DFT results

We ran DFT-HSE06 on a substitutional In impurity at the Sn site next to a substitutional N impurity at the O site in tetragonal rutile tin dioxide (charge +3, spin 1/2, about C1 symmetry, nucleus: Sn with 6 O at 2.01 to 2.16 Å, 3.18 Å from the atom with the most spin) (remark: the isotropic part lacks core polarization) and found that its Fermi contact term of the ¹¹⁹Sn hyperfine interaction is 22.6 MHz and its ¹¹⁹Sn dipolar hyperfine coupling T (A∥ = a_iso + 2T) is -1.31 MHz.

When Sn on Si's site next to interstitial Cu in alpha-quartz SiO2 (space group P3221) (charge 0, spin 1/2, about C1 symmetry, nucleus: Sn with 4 O at 1.96 to 2.11 Å, part of the defect and with the most spin) is calculated with r²SCAN on HSE06 geometries (remark: this charge is never the stable one; the isotropic part lacks core polarization), the Fermi contact term of the ¹¹⁹Sn hyperfine interaction is -15831 MHz and the ¹¹⁹Sn dipolar hyperfine coupling T (A∥ = a_iso + 2T) is -197 MHz.